Calculated properties

PBEsol run on Co4Ti3Mn (space group Im-3m) finished: ΔHf = -0.34 eV atom⁻¹
r2SCAN+rVV10+SOC run on Pb₃CaBa₂S₆ (space group C2/m) finished: ΔHf = -1.53 eV atom⁻¹